First-principles data

crystal & system & method & remark & binding energy of S relative to a free S atom (positive if bound), Fermi level at the VBM of amorphous InGaZnO$_{4}$ [eV] & energy gain on capture of a free S atom (positive if bound), Fermi level at the centre of the a-InGaZnO$_{4}$ gap [eV] \\
\hline
O vacancy with added S near the amorphous Al$_{2}$O$_{3}$/amorphous InGaZnO$_{4}$ interface & in the amorphous InGaZnO$_{4}$, 0.7 Å away from interface 2 & DFT-HSE06 & one site in one model; a lower structure may be missing; the passivant doesn't stay bonded at the defect; includes a wider rearrangement of the stack; an unsure charge correction; its depth differs with its charge; not checked against measurements & 12.53 & 7.28 \\